N out-diffusion at the Al/Ir-terminated IrAl(110) surface, 2.0 N atoms/nm², from its most stable site up to 2.15 Å deep to that on the surface
functional: r2SCAN+rVV10 on rescaled rev-vdW-DF2 geometries
remark: not checked against measurements
E$_{a}$ (overall, without ZPE): 0.18 eV

the gas-phase dissociative ionization e⁻ + GeCl(OH)2 → GeCl(OH)⁺ + OH + 2 e⁻
functional: ωB97M-V//ωB97X-D3(BJ)
remark: not checked against measurements
thermodynamic threshold (T = 0 K): 12.01 eV